Q: What does r²SCAN give for PtNiCoFe (space group Pmmm)?
A: The minimum iron–cobalt bond distance d_min is 2.57 Å and the minimum nickel–platinum bond distance d_min is 2.57 Å.

Task: estimate the r²SCAN result for Ba3In2OsO9 (space group Immm).
Answer: minimum osmium–oxygen bond distance d_min 1.91 Å, minimum indium–oxygen bond distance d_min 2.01 Å and minimum barium–oxygen bond distance d_min 2.83 Å